Computed values

a 3-atom Mg cluster on W(110), with half a layer of O in threefold hollows (2×1), lowest form found, including any reaction with the surface by RPBE (remark: the same calculation in r2SCAN+rVV10 missed its lab check; it reacts with the surface, and a lower structure may well be missing) -> energy released per atom when isolated adatoms aggregate into the cluster (positive if exothermic) 0.44 eV, energy per atom relative to the bulk metal -0.40 eV, binding energy per atom relative to free atoms (positive = bound) 1.73 eV
supported Au_5 cluster on bare RuO2(110), best structure from the search, no reaction with the substrate by RPBE (remark: the same calculation in r2SCAN+rVV10 missed its lab check; the slab's magnetism may be an artefact) -> energy released per atom when isolated adatoms aggregate into the cluster (positive if exothermic) 0.73 eV, adatom detachment energy (one atom, final state an isolated adatom) 0.98 eV, energy per atom relative to the bulk metal 0.58 eV, binding energy per atom relative to free atoms (positive = bound) 1.87 eV, energy to split into supported clusters of 3 and 2 atoms 0.14 eV